Calculated properties

Formula & Space group & System & Theory & Remark & Result & observed \\
\hline
hexagonal NbCsCl$_3$ & P6$_3$/mmc, No. 194 & - & DFT (PBEsol) & doubtful: a missing or small moment may come from starting with too little spin, or none & mean density of states in a window of roughly ±0.2 eV centred on E$_F$ 0.390 states/eV per atom & - \\
rhombohedral Fe$_3$CaO$_4$ & R$\bar{3}$c, No. 167 & - & PBE+U & - & unit-cell edge length a 8.213 Å; unit cell dimension c 10.02 Å & - \\
monoclinic CoTeCl & C2/m, No. 12 & - & DFT-LDA & doubtful & hole effective mass (harmonic mean over directions) 1.959 m_0 & - \\
CaCoO2 & P4/mmm & at 4 GPa & r2SCAN meta-GGA & - & unit-cell edge length a 3.790 Å; unit cell dimension c 3.131 Å; mass per unit volume 4.836 g/cm3; mean distance to the closest neighbouring atom 2.036 Å; mean Co-site bond distance (CN = 4) 1.895 Å & - \\
C2Cl2FNS & P212121 & +1.2% biaxial strain in the (001) plane & rVV10 & - & E(ε) − E(0) 0.263 meV/atom; half-trace of the in-plane stress tensor (compression negative) 0.163 GPa & - \\
orthorhombic CdSeO$_4$ & Cmcm, No. 63 & - & DFT (PBEsol) & - & ΔE$_f$ -0.91 eV/atom & CdSeO4 (phase not stated): formation enthalpy -151.3 kcal/mol (298 K) \\
tetragonal NiFeCaSi$_2$ & I$\bar{4}$m2, No. 119 & - & r2SCAN-L & - & ΔE$_f$ -0.51 eV/atom & - \\
RuSbP & Pmn21 & - & r2SCAN meta-GGA & - & arithmetic mean of the Voigt and Reuss shear moduli 109.2 GPa; VRH-averaged elastic modulus E 265.4 GPa; polycrystalline Poisson's ratio ν (Hill average) 0.215; aggregate compressional wave velocity V$_P$ 6.194 km s⁻¹; polycrystalline transverse sound velocity 3.731 km s⁻¹ & - \\
tetragonal PdFeAs & P4/nmm, No. 129 & - & r2SCAN meta-GGA & - & mean atomic volume 14.9 Å³/atom & - \\
rhombohedral Pd$_3$Rh$_2$ & R$\bar{3}$m, No. 166 & at a pressure of 4 GPa & r2SCAN+rVV10 & - & mean density of states in a window of roughly ±0.2 eV centred on E$_F$ 1.648 states/eV per atom & - \\
layered perovskite TiSr$_2$O$_4$ & - & [110]–[001] shear strain: +1.5% & HSE06 hybrid DFT & doubtful & effective mass of electrons 0.61 m_0 & - \\
tetragonal Ni$_6$CrAs & P4/mmm, No. 123 & - & DFT (PBEsol) & - & net magnetic moment μ 0.30 μ_B/atom & - \\